Simulation summary

PBEsol predicts that the TlRb2Br3 (010) surface [Immm, no. 71] (10.1 Å thick layer) has an EA of 1.70 eV.